formula  space group  functional  cell volume per atom [Å³ per atom]
Pd2CdAuZn  Cmcm  PET-OMat-S (machine-learned potential)  16.5
ZrCo3  Pm-3m  r²SCAN  12.9
TiRuPt2Si5  P3m1  r²SCAN  15.9
Mg5ZnSSe5  R3  HSE  25.1